Formula; Space group; Case; Method; Substitution energy [eV]
MnP-type PdSi; Pnma; Pt substituting for Pd, 1 in 16; r2SCAN; -0.42